Calculated properties

crystal, system, functional, remark, result
"β-Si3N4(0001) with 6.0 OH and 6.0 NH per nm², carrying the product of Mo(cht)(CO)3 → Mo(cht)(CO)2* + CO", "reaction Mo(cht)(CO)2* + H2 → MoH(CO)2(cht·H)*, 1.50 nm² cell, gas at 10 Pa", transition-state theory on r2SCAN+rVV10, "not checked against measurements; an approximate top, which may be no true saddle; the precursor's own reaction is doubtful; the product can fall back, so it assumes a further step that takes 1 s; the slab has a lower form; with estimated vibrations", "log10 of the site-normalized net reaction rate in s⁻¹ at 150 °C, with competing channels neglected -22.4; log10 of the site-normalized net reaction rate in s⁻¹ at 250 °C, with competing channels neglected -20.3; log10 of the site-normalized net reaction rate in s⁻¹ at 350 °C, with competing channels neglected -18.8; log10 of the site-normalized net reaction rate in s⁻¹ at 450 °C, with competing channels neglected -17.8"
bare Ru(10-10), "reaction MoF6 → MoF5* + F*, 0.92 nm² cell, gas at 10 Pa", transition-state theory on rev-vdW-DF2//r2SCAN+rVV10, this method missed its lab check on sticking probabilities; its electronic state is in doubt; r2SCAN+rVV10's magnetism here may be an artefact, "log10 of the site-normalized net reaction rate in s⁻¹ at 150 °C, with competing channels neglected 4.2; log10 of the site-normalized net reaction rate in s⁻¹ at 250 °C, with competing channels neglected 4.2; log10 of the site-normalized net reaction rate in s⁻¹ at 350 °C, with competing channels neglected 4.1; log10 of the site-normalized net reaction rate in s⁻¹ at 450 °C, with competing channels neglected 3.9"
bare Cu(111), "reaction [C6H6N]* + SiH(NMe2)3 → NMe2* + [C6H6N]SiH(NMe2)2 (SiH(NMe2)3 = tris(dimethylamino)silane) at a full inhibitor layer of aniline (bound by aniline → C6H6N* + ½ H2; 5.4 per nm²), less one molecule per cell,, 1.48 nm² cell, gas at 10 Pa", transition-state theory on optB88-vdW//r2SCAN+rVV10, "not checked against measurements; a lower path may exist; a surface atom is drawn up, over an unknown barrier; an inhibitor lifts off the surface, over an unknown barrier; from a constrained structure, not a true saddle; the final products' energy is unknown; with estimated vibrations", "log10 of the site-normalized net reaction rate in s⁻¹ at 150 °C, with competing channels neglected -41.2; log10 of the site-normalized net reaction rate in s⁻¹ at 250 °C, with competing channels neglected -33.8; log10 of the site-normalized net reaction rate in s⁻¹ at 350 °C, with competing channels neglected -28.7"
pristine TiN(100), "reaction C4H12NSi* → CH3* + C3H9NSi* at a full inhibitor layer of bis(dimethylamino)dimethylsilane (bound by SiMe2(NMe2)2 → SiC4H12N* + C2H6N*; 1.1 per nm²), in-plane cell area 1.78 nm²", transition-state theory on r2SCAN+rVV10, "this method missed its lab check on layers' densities and losses; faster ways of decomposing weren't searched; the product can fall back, so it assumes a further step that takes 1 s; the products may lie far above their lowest places; with estimated vibrations", "log10 of the site-normalized net reaction rate in s⁻¹ at 150 °C, with competing channels neglected -16.8; log10 of the site-normalized net reaction rate in s⁻¹ at 250 °C, with competing channels neglected -13.7; log10 of the site-normalized net reaction rate in s⁻¹ at 350 °C, with competing channels neglected -11.6; log10 of the site-normalized net reaction rate in s⁻¹ at 450 °C, with competing channels neglected -10.1"
amorphous Al2O3 with 7.2 OH per nm², "reaction [C2H3O2]* + MoO2(acac)2 → acac* + [C2H3O2]MoO2(acac)* (MoO2(acac)2 = bis(acetylacetonato)dioxomolybdenum) at a full inhibitor layer of acetic acid (bound by AcOH + OH* → C2H3O2* + H2O; 5.4 per nm²), less one molecule per cell,, 1.11 nm² cell, gas at 10 Pa", transition-state theory on HSE06-D3(BJ)//r2SCAN+rVV10, "not checked against measurements; from a constrained structure, not a true saddle; one patch of a glass that a learned potential made; the product can fall back, so it assumes a further step that takes 1 s; the reference layer relaxed to a lower form; the slab has a lower form; with estimated vibrations", "log10 of the site-normalized net reaction rate in s⁻¹ at 150 °C, with competing channels neglected -23.7; log10 of the site-normalized net reaction rate in s⁻¹ at 250 °C, with competing channels neglected -22.5; log10 of the site-normalized net reaction rate in s⁻¹ at 350 °C, with competing channels neglected -21.7"
clean W(110) surface, "reaction HfCl4 → HfCl3* + Cl* at a full inhibitor layer of (3-aminopropyl)triethoxysilane (bound by APTES → SiC7H18NO2* + C2H5O*; 1.3 per nm²), less one molecule per cell,, surface cell area 1.48 nm², p = 10 Pa", transition-state theory on r2SCAN+rVV10, "not checked against measurements; the product can fall back, so it assumes a further step that takes 1 s; with estimated vibrations", "log10 of the site-normalized net reaction rate in s⁻¹ at 150 °C, with competing channels neglected -0.9; log10 of the site-normalized net reaction rate in s⁻¹ at 250 °C, with competing channels neglected -0.6; log10 of the site-normalized net reaction rate in s⁻¹ at 350 °C, with competing channels neglected -0.5"
amorphous HfO2 with 6.7 OH per 100 Å² of surface, "reaction C6H6N* + H2O → aniline + OH* at a full inhibitor layer of aniline (bound by aniline + OH* → C6H6N* + H2O; 4.2 per nm²), surface cell area 1.19 nm², p = 10 Pa", transition-state theory on r2SCAN+rVV10, this method missed its lab check on layers' densities and losses; a higher saddle may lie on the way; one patch of a glass that a learned potential made; the loss may only thin the layer, "log10 of the site-normalized net reaction rate in s⁻¹ at 150 °C, with competing channels neglected 3.8; log10 of the site-normalized net reaction rate in s⁻¹ at 250 °C, with competing channels neglected 3.4; log10 of the site-normalized net reaction rate in s⁻¹ at 350 °C, with competing channels neglected 3.0; log10 of the site-normalized net reaction rate in s⁻¹ at 450 °C, with competing channels neglected 2.7"
"dried a-SiO2 with strained, exposed Si sites and 1.4 free OH/nm²", "reaction HfCl4 → HfCl3* + Cl*, surface cell area 1.45 nm², p = 10 Pa", transition-state theory on optB88-vdW//r2SCAN+rVV10, r2SCAN+rVV10 missed its lab check on sticking probabilities; one patch of a glass that a learned potential made; other bonds change too; the slab has a lower form; with estimated vibrations, "log10 of the site-normalized net reaction rate in s⁻¹ at 150 °C, with competing channels neglected -3.4; log10 of the site-normalized net reaction rate in s⁻¹ at 250 °C, with competing channels neglected -0.4; log10 of the site-normalized net reaction rate in s⁻¹ at 350 °C, with competing channels neglected 0.4; log10 of the site-normalized net reaction rate in s⁻¹ at 450 °C, with competing channels neglected 0.4"
amorphous WO3 with 4.1 OH per nm² (a model of tungsten's native oxide), "reaction O-H* + Mo(cht)(CO)3 → O-Mo(CO)3(cht·H)* (Mo(cht)(CO)3 = tricarbonyl(cycloheptatriene)molybdenum), 1.46 nm² cell, gas at 10 Pa", transition-state theory on HSE06-D3(BJ)//r2SCAN+rVV10, "r2SCAN+rVV10 missed its lab check on sticking probabilities; a lower path may exist; one patch of a glass that a learned potential made; the product can fall back, so it assumes a further step that takes 1 s", "log10 of the site-normalized net reaction rate in s⁻¹ at 150 °C, with competing channels neglected -1.0; log10 of the site-normalized net reaction rate in s⁻¹ at 250 °C, with competing channels neglected -3.7; log10 of the site-normalized net reaction rate in s⁻¹ at 350 °C, with competing channels neglected -5.6; log10 of the site-normalized net reaction rate in s⁻¹ at 450 °C, with competing channels neglected -6.9"
"hydroxylated hexagonal La2O3(0001), with 10.0 OH per nm²", "reaction MoCl5 → MoCl4* + Cl*, 1.20 nm² cell, gas at 10 Pa", transition-state theory on r2SCAN+rVV10, "this method missed its lab check on sticking probabilities; a higher saddle may lie on the way; a lower path may exist; includes a rearrangement of the surface; other bonds change too; the product can fall back, so it assumes a further step that takes 1 s; the slab has a lower form; the surface has many forms, and lower ones may exist", "log10 of the site-normalized net reaction rate in s⁻¹ at 150 °C, with competing channels neglected 0.1; log10 of the site-normalized net reaction rate in s⁻¹ at 250 °C, with competing channels neglected 0.3; log10 of the site-normalized net reaction rate in s⁻¹ at 350 °C, with competing channels neglected 0.4; log10 of the site-normalized net reaction rate in s⁻¹ at 450 °C, with competing channels neglected 0.5"
"wurtzite CoO(0001) with 5.7 bridging OH per nm² (a model of cobalt's native oxide), carrying the product of Ru(tmm)(CO)3 → C7H5O3Ru* + H* (by C-H scission, and then H2O leaves to the gas, taking the surface's OH with it)", "reaction Ru(CO)3(C4H5)* + H2 → Ru(CO)2(C4H5)(H2)* + CO, surface cell area 1.40 nm², p = 10 Pa", transition-state theory on HSE06-D3(BJ)//r2SCAN+rVV10, not checked against measurements; a lower path may exist; the precursor's own reaction is doubtful, "log10 of the site-normalized net reaction rate in s⁻¹ at 150 °C, with competing channels neglected -27.2; log10 of the site-normalized net reaction rate in s⁻¹ at 250 °C, with competing channels neglected -21.4; log10 of the site-normalized net reaction rate in s⁻¹ at 350 °C, with competing channels neglected -17.5; log10 of the site-normalized net reaction rate in s⁻¹ at 450 °C, with competing channels neglected -14.6"
Si(110) slab with one H adsorbed on each Si atom of the top layer, "reaction Si-H* + Ge2H6 → Si-GeH2(GeH3)* + H2, surface cell area 1.25 nm², p = 10 Pa", transition-state theory on HSE06-D3(BJ)//r2SCAN+rVV10, r2SCAN+rVV10 missed its lab check on sticking probabilities; a lower path may exist; with estimated vibrations, "log10 of the site-normalized net reaction rate in s⁻¹ at 150 °C, with competing channels neglected -24.8; log10 of the site-normalized net reaction rate in s⁻¹ at 250 °C, with competing channels neglected -19.8; log10 of the site-normalized net reaction rate in s⁻¹ at 350 °C, with competing channels neglected -16.4; log10 of the site-normalized net reaction rate in s⁻¹ at 450 °C, with competing channels neglected -13.9"
amorphous TiO2 with 4.1 OH per nm² after the reaction O-H* + MoO2(acac)2 → O-MoO2(acac)* + Hacac, "reaction MoO2(acac)* + H2 → MoHO2* + Hacac, surface cell area 1.46 nm², p = 10 Pa", transition-state theory on r2SCAN+rVV10, not checked against measurements; a higher saddle may lie on the way; one patch of a glass that a learned potential made; the precursor's own reaction is doubtful, "log10 of the site-normalized net reaction rate in s⁻¹ at 150 °C, with competing channels neglected -17.2; log10 of the site-normalized net reaction rate in s⁻¹ at 250 °C, with competing channels neglected -12.5; log10 of the site-normalized net reaction rate in s⁻¹ at 350 °C, with competing channels neglected -9.6; log10 of the site-normalized net reaction rate in s⁻¹ at 450 °C, with competing channels neglected -7.7"
2×1 reconstruction of the Si0.5Ge0.5 (100) surface terminated with one chlorine per dimerized atom, "reaction Cl* + Si3H8 → H* + SiH(SiH3)2Cl, surface cell area 1.22 nm², p = 10 Pa", transition-state theory on ωB97M-V//r2SCAN+rVV10, r2SCAN+rVV10 missed its lab check on sticking probabilities; one random arrangement of the alloy, "log10 of the site-normalized net reaction rate in s⁻¹ at 150 °C, with competing channels neglected -13.6; log10 of the site-normalized net reaction rate in s⁻¹ at 250 °C, with competing channels neglected -11.3; log10 of the site-normalized net reaction rate in s⁻¹ at 350 °C, with competing channels neglected -9.6; log10 of the site-normalized net reaction rate in s⁻¹ at 450 °C, with competing channels neglected -8.4"